Compound	Symmetry	Theory	Remark	Dissociative chemisorption energy of H2 with fragments on neighbouring sites at the r²SCAN level [eV]
SrO (01-12)	R-3m, No. 166	r2SCAN meta-GGA	on (01−12), next to O and Sr	-0.70